Relaxed structures from a DFT study of these cases:
- a 2-atom Al cluster on bare CoSi2(111), ending in a Si-Co-Si trilayer
- a single Al adatom on bare CoSi2(111), ending in a Si-Co-Si trilayer
- a 3-atom Al cluster on bare CoSi2(111), ending in a Si-Co-Si trilayer
- a 4-atom Al cluster on bare CoSi2(111), ending in a Si-Co-Si trilayer
- a 5-atom Al cluster on bare CoSi2(111), ending in a Si-Co-Si trilayer
- a 6-atom Al cluster on bare CoSi2(111), ending in a Si-Co-Si trilayer

They can include metastable forms and reference structures, such as a clean host or a free molecule. Learned potentials proposed many of the starting structures, and made any amorphous part.

A slab (Al6Co27Si54), relaxed in RPBE with the first 27 atoms held:
87
Lattice="11.2586 0 0 -5.6293 9.7502 0 0 0 26.1" pbc="T T F"
Si 0 0 2
Si 3.753 0 2
Si 7.506 0 2
Si -1.876 3.25 2
Si 1.876 3.25 2
Si 5.629 3.25 2
Si -3.753 6.5 2
Si 0 6.5 2
Si 3.753 6.5 2
Co 0 2.167 2.766
Co 3.753 2.167 2.766
Co 7.506 2.167 2.766
Co -1.876 5.417 2.766
Co 1.876 5.417 2.766
Co 5.629 5.417 2.766
Co -3.753 8.667 2.766
Co 0 8.667 2.766
Co 3.753 8.667 2.766
Si 1.876 1.083 3.532
Si 5.629 1.083 3.532
Si 9.382 1.083 3.532
Si 0 4.333 3.532
Si 3.753 4.333 3.532
Si 7.506 4.333 3.532
Si -1.876 7.584 3.532
Si 1.876 7.584 3.532
Si 5.629 7.584 3.532
Si 3.756 2.164 5.048
Si 0.015 2.16 5.058
Si 7.489 2.163 5.057
Si -1.876 5.417 5.061
Si 1.889 5.407 5.058
Si 5.612 5.406 5.051
Si -3.752 8.687 5.052
Si -0.005 8.683 5.057
Si 3.764 8.66 5.055
Co 9.379 1.086 5.89
Co 0.011 4.327 5.93
Co 7.489 4.333 5.917
Co -1.885 7.598 5.917
Co 1.873 7.585 5.89
Co 5.65 7.571 5.911
Co 1.895 1.095 5.977
Co 5.618 1.09 5.975
Co 3.752 4.312 5.977
Si 7.506 0 6.727
Si 9.379 3.243 6.721
Si 0.005 6.506 6.721
Si 3.753 6.502 6.724
Si 5.628 9.749 6.724
Si 3.758 0.005 6.797
Si 1.879 3.249 6.792
Si 5.628 3.243 6.797
Si -3.75 6.498 6.756
Si 9.37 1.085 8.188
Si 0.018 4.323 8.212
Si 7.489 4.332 8.173
Si -1.883 7.598 8.173
Si 1.869 7.593 8.188
Si 5.654 7.569 8.218
Si 1.911 1.097 8.311
Si 5.615 1.091 8.309
Si 3.758 4.297 8.31
Co 9.352 3.242 9.103
Co -0.008 6.53 9.103
Co 3.749 6.528 9.055
Co 1.904 9.734 9.081
Co 5.603 9.74 9.055
Co -3.724 6.483 9.226
Co 1.83 3.277 9.288
Co 5.693 3.269 9.264
Co -1.861 9.685 9.265
Si -1.81 5.378 9.618
Si 3.772 8.656 9.71
Si -0.042 2.049 9.769
Si 3.762 2.161 9.818
Si 1.957 5.512 9.769
Si 5.528 5.511 9.78
Si -3.885 8.707 9.78
Si 7.532 2.026 9.875
Si 0.135 8.714 9.876
Al 7.406 4.35 10.911
Al -1.941 7.661 10.912
Al 0.423 4.089 11.191
Al 9.409 2.533 11.712
Al 0.634 6.835 11.712
Al -1.675 5.3 12.276
